With r²SCAN with HSE06 band edges, we obtain for crystalline CdNb on amorphous HfO2 (remark: a learned potential made the glass; doubtful) a Schottky barrier height for holes of 4.248 eV.

With r²SCAN with HSE06 band edges, we obtain for a-Al₂O₃ covered by crystalline Cu₃Ru, with 2 O/nm² at the interface (remark: a learned potential made the glass; doubtful) a Schottky barrier height for holes of 2.903 eV.